Formula  System  Functional  Remark  Core-level C 1s binding-energy shift (relative to C bonded to O and Co in gaseous CCTBA, a mean over 6 such atoms, after adding the adsorbate-free surface's work function) [eV]
adsorbate-free Al(111)  C atom (in C12H10Co2O6; bonded to O and Co; one of 4 alike) of reacted dicobalt hexacarbonyl tert-butylacetylene (rearranged), adsorbed at a surface density of 0.91 × 10¹⁴ per cm²  RPBE ΔSCF on r2SCAN+rVV10 geometries  not checked against measurements; other products may be lower  -2.62